Task: estimate the PET-OMAD-S (machine-learned potential) result for CGe$_9$ (R3m) (remark: without LO-TO splitting).
Answer: ω$_{max}$(Γ) 609 1/cm